First-principles data

Q: What does r2SCAN meta-GGA give for an oxygen divacancy (V_O–V_O) in alpha-quartz SiO₂ (space group P3₂21, #154) (total magnetization (μB): 0 for q = 0, 1 for q = -1, metastable minimum for q = 0) (remark: such energies were too low in their lab check)?
A: The E_abs for electron photoemission to the conduction band from q = -1 (vertical) is 2.00 eV and the vertical transition energy for radiative hole capture, initial charge state -1 is 4.61 eV.

Q: What does transition-state theory with Eckart tunneling on PW6B95-D3(BJ)//ωB97X-D3(BJ) give for the gas-phase ligand exchange Co(EtCp)2 + AlH3 → CoH(EtCp) + AlH2(EtCp) (remark: not checked against measurements; needs a change of spin, so may be far slower; another path, which needs no crossing of spins, may set the rate; overstated, as the saddle lies below the reactants)?
A: The log₁₀ of the high-pressure limiting rate coefficient in cm³ molecule⁻¹ s⁻¹ for the quartet channel at 100 °C is -16.6, the log₁₀ of the high-pressure limiting rate coefficient in cm³ molecule⁻¹ s⁻¹ for the quartet channel at 200 °C is -14.2, the log₁₀ of the high-pressure limiting rate coefficient in cm³ molecule⁻¹ s⁻¹ for the quartet channel at 300 °C is -12.9 and the log₁₀ of the high-pressure limiting rate coefficient in cm³ molecule⁻¹ s⁻¹ for the quartet channel at 400 °C is -12.5.

Q: What does r2SCAN with semicore states give for a Zn atom (bonded to 4 O at 1.92 to 2.07 Å) in amorphous indium gallium zinc oxide with an atomic ratio of In:Ga:Zn = 1:4:1 (quenched, defect-free, sample ID 6) (remark: such values missed their lab check; a learned potential made the glass)?
A: The nuclear quadrupole coupling constant C_Q of ⁶⁷Zn is -20.8 MHz.

Q: What does r2SCAN ΔSCF give for a defect pair of Zr substituting for Ga and the O self-interstitial (Zr_Ga–Oᵢ) in β-Ga₂O₃ (charge +1, on the Ga site with 6 O at 1.94 to 2.07 Å and the O site with 3 Ga at 1.84 to 1.94 Å, atom: Zr with 7 O at 2.04 to 2.21 Å, part of the defect) (remark: such values missed their lab check, which had only other elements)?
A: The ΔEB(Zr 3d) relative to Zr_Ga (q = +1) is -0.07 eV, the initial-state contribution to the Zr 3d core-level shift relative to substitutional Zr on the Ga site in charge state +1 is -0.01 eV and the core-hole screening contribution to the Zr 3d binding-energy shift with respect to substitutional Zr_Ga with charge +1 is -0.06 eV.